Formula, Symmetry, System, Theory, Remark, Surface energy referenced to the bulk and molecular H₂ [J m-2]
4H-silicon carbide, -, "(101̄0)-oriented surface, 10.7 Å film, hydrogen-capped", GGA-PBE, -, -0.067
SnSi₂, P3m1, "(112̄0)-oriented surface, 6.2 Å film, hydrogen-capped", r2SCAN+rVV10, -, 0.259
R8 germanium, R3̄, "(112̄0)-oriented surface, 17.5 Å film, hydrogen-capped", DFT-LDA, doubtful: it includes the strain energy of another functional's geometry, 0.169
ordered Sn₀.₂₅Ge₀.₇₅, P3̄m1, "(101̄0)-oriented surface, 7.2 Å film, hydrogen-capped", r2SCAN+D3(BJ)-ATM, doubtful: it includes the strain energy of another functional's geometry, 0.368
silicon, -, "(110)-oriented surface, 7.7 Å film, hydrogen-capped", MACE-MPA-0 (machine-learned potential), -, 0.034
SnGe, Pmna, "(100) surface, 6.4 Å film, hydrogen-capped", r²SCAN, -, 0.344
lonsdaleite (C), P63/mmc, "(0001) surface, 6.2 Å film, hydrogen-capped", r²SCAN, -, -1.021
SnSi₂Ge₃, Imm2, "(010)-oriented surface, 12.0 Å film, hydrogen-capped", SCAN, doubtful: it includes the strain energy of another functional's geometry, 0.255